Calculated properties

15R-SiC, Pt substituting for Si (site 4 of 5), 1/35 substitution by TASK => net spin magnetisation per cell 2 μ_B, highest spin magnetic moment among all atomic sites 0.632 μ_B
Ga$_2$GeO$_5$ in Pnnm, no. 58, Nb substituting for Ge, 1/4 substitution by GGA-PBEsol (remark: doubtful) => net spin magnetisation per cell 0.159 μ_B
chalcopyrite CuBSe2 in I-42d, Ru substituting for Cu, 1 in 8 by PBEsol+SOC (remark: doubtful) => net spin magnetisation per cell 0.310 μ_B, highest spin magnetic moment among all atomic sites 0.171 μ_B, maximum absolute m$_{orb}$ over all atomic sites 0.012 μ_B
Ca$_3$ZnMnO$_6$ in R$\bar{3}$c, no. 167, In substituting for Zn, 1/4 substitution by r2SCAN+rVV10 (remark: not the ground state; doubtful: the run may have ended in a false, metastable or unconverged electronic or spin state) => net spin magnetisation per cell 11 μ_B, highest spin magnetic moment among all atomic sites 2.470 μ_B
YBr$_3$, neutral Br-on-Y antisite in a sheet, supercell of 32 atoms by r2SCAN meta-GGA => net spin magnetisation per cell 2 μ_B, highest spin magnetic moment among all atomic sites 0.732 μ_B
KICl$_2$ in C2/c, no. 15, neutral vacancy on the I sublattice, supercell of 32 atoms by HSE06 hybrid DFT (remark: doubtful) => net spin magnetisation per cell 1 μ_B
Na$_2$AcYS$_4$ in P2/m, no. 10, As substituting for S (next to 2 Ac, 3 Na and 1 Y), 1/16 substitution by r2SCAN meta-GGA => net spin magnetisation per cell 1 μ_B
MgCrGaS4 in Imma, Br substituting for S (next to 1 Cr, 2 Ga and 1 Mg), 1 in 16 by N12 (remark: doubtful: the moment doesn't fit the electron count, so bands are partly filled on this k-mesh) => net spin magnetisation per cell 11.34 μ_B, highest spin magnetic moment among all atomic sites 2.809 μ_B
InGa$_2$AlAs$_4$ in Pmm2, no. 25, neutral vacancy on the As sublattice (next to 2 Al and 2 In), supercell of 32 atoms by DFT-LDA (remark: doubtful: the moment doesn't fit the electron count, so bands are partly filled on this k-mesh) => net spin magnetisation per cell 0.653 μ_B, highest spin magnetic moment among all atomic sites 0.130 μ_B
Cs$_5$CuBi$_2$ in R$\bar{3}$m, no. 166, neutral Bi-on-Cu antisite, supercell of 32 atoms by r2SCAN meta-GGA (remark: doubtful) => net spin magnetisation per cell 2 μ_B
Hg$_3$ZrSe$_2$Cl$_6$ in P2$_1$/c, no. 14, neutral vacancy on the Hg sublattice (site 2 of 2), supercell of 24 atoms by rVV10 => net spin magnetisation per cell 2 μ_B, highest spin magnetic moment among all atomic sites 0.540 μ_B
Mg$_2$Zn$_5$FeSe$_4$Te$_4$ in P3m1, no. 156, distant pair by DFT-LDA => net spin magnetisation per cell 8.001 μ_B, highest spin magnetic moment among all atomic sites 3.127 μ_B
Zn$_3$Si$_3$WO$_{12}$ in R3, no. 146, Li substituting for Zn, 1/6 substitution by r2SCAN meta-GGA => net spin magnetisation per cell 1 μ_B, highest spin magnetic moment among all atomic sites 0.565 μ_B
CrAlF6 in P-31c, neutral Cr vacancy, 48-atom cell by r2SCAN+rVV10 => net spin magnetisation per cell 12 μ_B, highest spin magnetic moment among all atomic sites 2.366 μ_B
SrV$_3$O$_7$ in Pmmn, no. 59, In substituting for vanadium (10-fold site), 1/12 substitution by GGA-PBEsol => net spin magnetisation per cell 8 μ_B, highest spin magnetic moment among all atomic sites 0.712 μ_B
y-Y$_2$Si$_2$O$_7$, Sn substituting for Y, 1/8 substitution by GGA-PBEsol => net spin magnetisation per cell 1 μ_B, highest spin magnetic moment among all atomic sites 0.212 μ_B
alpha-BaZrP2O8 in C2/m, Cl substituting for O (site 2 of 3), 1 in 32 by r2SCAN+rVV10 => net spin magnetisation per cell 1 μ_B, highest spin magnetic moment among all atomic sites 0.232 μ_B
AuCoO$_2$ in P6$_3$/mmc, no. 194, Zn substituting for Co, 1/8 substitution by DFT-LDA (remark: doubtful: the moment doesn't fit the electron count, so bands are partly filled on this k-mesh) => net spin magnetisation per cell 0.751 μ_B, highest spin magnetic moment among all atomic sites 0.075 μ_B
Sc7InN8 in Pmmm, C substituting for N (site 2 of 5), 1 in 16 by r2SCAN+D3(BJ)-ATM (remark: doubtful: the moment doesn't fit the electron count, so bands are partly filled on this k-mesh) => net spin magnetisation per cell 0.543 μ_B, highest spin magnetic moment among all atomic sites 0.244 μ_B
ilmenite-type NiTiO$_3$, Te substituting for Ti, 1/8 substitution by r2SCAN meta-GGA (remark: not the ground state) => net spin magnetisation per cell 16 μ_B, highest spin magnetic moment among all atomic sites 1.657 μ_B
NaCrSe$_2$ in P$\bar{3}$m1, no. 164, neutral vacancy on the Se sublattice, supercell of 36 atoms by HSE06+SOC => net spin magnetisation per cell 29 μ_B, highest spin magnetic moment among all atomic sites 3.571 μ_B, maximum absolute m$_{orb}$ over all atomic sites 0.046 μ_B
Ta$_3$MoVSe$_{10}$ in R3m, no. 160, neutral Mo-on-Se antisite (site 9 of 10), supercell of 45 atoms by HSE06 hybrid DFT => net spin magnetisation per cell 9.007 μ_B, highest spin magnetic moment among all atomic sites 1.343 μ_B
NaBeAs in P63/mmc, Pb substituting for Na, 1 in 8 by r2SCAN meta-GGA (remark: doubtful) => net spin magnetisation per cell 0.375 μ_B, highest spin magnetic moment among all atomic sites 0.048 μ_B
Sr$_2$PtH$_6$ in Cmce, no. 64, neutral interstitial H, supercell of 36 atoms by GGA-PBEsol (remark: doubtful: it relaxed to a cell whose proportions differ from the given one's by over 8%) => net spin magnetisation per cell 0.323 μ_B, highest spin magnetic moment among all atomic sites 0.079 μ_B
BiSbSeTe$_2$, Br substituting for Te (next to 3 Bi) in a sheet, doped with 12.5% bromine by GGA-PBEsol (remark: doubtful: the moment doesn't fit the electron count, so bands are partly filled on this k-mesh) => net spin magnetisation per cell 0.541 μ_B, highest spin magnetic moment among all atomic sites 0.035 μ_B
RbTlZn$_2$Sb$_2$ in P$\bar{3}$m1, no. 164, neutral vacancy on the Zn sublattice, supercell of 24 atoms by GGA-PBEsol (remark: doubtful: the moment doesn't fit the electron count, so bands are partly filled on this k-mesh) => net spin magnetisation per cell 1.164 μ_B, highest spin magnetic moment among all atomic sites 0.101 μ_B
RaFeTeO$_6$ in P312, no. 149, neutral interstitial Fe, supercell of 27 atoms by SOGGA11 => net spin magnetisation per cell 12.07 μ_B, highest spin magnetic moment among all atomic sites 3.211 μ_B
K$_4$RuN$_6$O$_{12}$ in R$\bar{3}$, no. 148, neutral vacancy on the K sublattice (site 2 of 2), supercell of 46 atoms by GGA-PBEsol => net spin magnetisation per cell 1 μ_B
CsSnFBr$_2$ in P$\bar{1}$, no. 2, neutral vacancy on the Cs sublattice, supercell of 30 atoms by DFT-LDA => net spin magnetisation per cell 1 μ_B, highest spin magnetic moment among all atomic sites 0.377 μ_B
bridgmanite (MgSiO3) in Pnma, Ta substituting for Mg, 1 in 8 by DFT-LDA (remark: doubtful: the moment doesn't fit the electron count, so bands are partly filled on this k-mesh) => net spin magnetisation per cell 1.471 μ_B, highest spin magnetic moment among all atomic sites 0.974 μ_B
KRuTeO$_6$ in P312, no. 149, neutral interstitial K, supercell of 27 atoms by r2SCAN+D3(BJ) (remark: not the ground state) => net spin magnetisation per cell 8 μ_B, highest spin magnetic moment among all atomic sites 1.676 μ_B
Ca$_2$AsI in P3m1, no. 156, Sn substituting for As, doped with 11.1% tin by mBJ => net spin magnetisation per cell 1 μ_B, highest spin magnetic moment among all atomic sites 0.435 μ_B